Simulation summary

| crystal | symmetry | system | functional | remark | defect concentration at which κ_latt(300 K) is 10% below its defect-free value [cm^-3] | defect concentration at which κ_latt(300 K) is 50% below its defect-free value [cm^-3] |
|---|---|---|---|---|---|---|
| β-Si3N4 | P63/m | point defect Zn_Si, uncharged, 2 unpaired electrons per defect, mean over crystal directions | HSE06 (partly with r²SCAN force constants) + T-matrix and Boltzmann transport | the same calculation in r2SCAN missed its lab check; leaves out scattering by the defect's spin or reorientation; may not be converged in the phonon mesh; this method makes the pure crystal's conductivity far too high; a defect's relative effect may be much too large; the force constants are rough | 2.2e+18 | 3.4e+19 |
| wurtzite ZnO | P63mc | Rh on Zn's site, neutral, 3 unpaired electrons, averaged over directions | HSE06 (partly with r²SCAN force constants) + T-matrix and Boltzmann transport | the same calculation in r2SCAN missed its lab check; leaves out scattering by the defect's spin or reorientation | 1.3e+19 | 3.3e+20 |
| MgO | - | point defect Hf_Mg, defect charge +1, spin moment 1 μ_B, phonon-electron scattering not included | r²SCAN + T-matrix and Boltzmann transport | this method missed its lab check on dopants that give free carriers; the defect's scattering is probably a little low; leaves out scattering by the defect's spin or reorientation | 1.2e+19 | 1.9e+20 |
| 4H-SiC | P63mc | point defect Co_i, 4H polytype, charge state +1, spin S = 2/2, scattering by free carriers excluded, orientationally averaged | PBEsol (partly with r²SCAN force constants) + T-matrix and Boltzmann transport | the same calculation in r2SCAN missed its lab check on dopants that give free carriers; the defect's scattering is probably a little low; leaves out scattering by the defect's spin or reorientation | 2.6e+18 | 5.9e+19 |